formula; symmetry; case; method; remark; result; observed
elemental manganese; Cmcm, orthorhombic; neutral interstitial hydrogen atom, supercell size: 24 atoms, reference: pure elements; r2SCAN; -; ΔEf -0.12 eV; -
Hf2Ta3Mo3C8; P1; neutral Mo vacancy (site 2 of 3), 32-atom cell; HSE06; -; density of states N(E) averaged over approximately EF ± 0.4 eV 0.222 states/eV per atom; -
MgPd₁₄In; P4/mmm, tetragonal; -; r2SCAN; -; "a-axis length 5.546 angstrom; unit cell dimension c 7.927 angstrom"; -
β-niobium hemicarbide; P-31m, trigonal; boron incorporated on the carbon sublattice (site 1 of 2), x_B = 16.7%; PBEsol; -; density of states N(E) averaged over approximately EF ± 0.4 eV 0.552 states/eV per atom; -
RuNi2Al3; P4/mmm; -; HSE06; doubtful: it includes the strain energy of another functional's geometry; formation enthalpy -0.80 eV per atom; -
(110)-oriented Mn₂Fe₃Co₂ surface; C2/m, monoclinic; 3.8 Å thick; HSE06; -; theoretical VBM–CBM gap 0.00 eV; -
Rh6CoPt2; -; (100) film, about 11 Å thick (on the ordered crystal's own axes), with Ir for the outermost Rh; HSE06; doubtful; workfunction 4.85 eV; -
Pb₂SSe; Cm, monoclinic; neutral interstitial hydrogen atom, supercell size: 36 atoms, reference: pure elements; LDA; doubtful: it includes the strain energy of another functional's geometry; ΔEf 0.49 eV; -
MgIr₂In; Fm-3m, cubic; cadmium incorporated on the magnesium sublattice, substitution level 1/8; r2SCAN; -; density of states N(E) averaged over approximately EF ± 0.4 eV 0.313 states/eV per atom; -
Rh2CoSe6; C2/m; -; r2SCAN; without LO-TO splitting; top zone-centre optical mode 282 1/cm; -
TiNi2Cu; P4/mmm; (110) surface, 6.4 Å film; HSE06; -; workfunction 4.59 eV; -
TiNb₇; I4/mmm, tetragonal; tungsten incorporated on the niobium sublattice (site 1 of 3), substitution level 1/28; optB88-vdW; doubtful: it includes the strain energy of another functional's geometry; substitution energy -0.05 eV; -
BaScB₂O₆; R-3, rhombohedral; silicon incorporated on the boron sublattice, substitution level 1/8; r2SCAN+D3(BJ)-ATM; -; substitution energy -1.62 eV; -
HfZr2; P6/mmm; (11-20) surface, 9.9 Å film; HSE06; -; theoretical VBM–CBM gap 0.00 eV; bulk HfZr2 (phase not stated): band gap = 0 eV (a metal, no gap)
Mg₂Rh₃Si; Cmmm, orthorhombic; -; PBEsol; without LO-TO splitting; top zone-centre optical mode 378 1/cm; -
(100)-oriented SrNiGa₃ surface; I4mm, tetragonal; 4.3 Å thick; HSE06; doubtful: it includes the strain energy of another functional's geometry; surface energy per unit area 0.97 J/m^2; -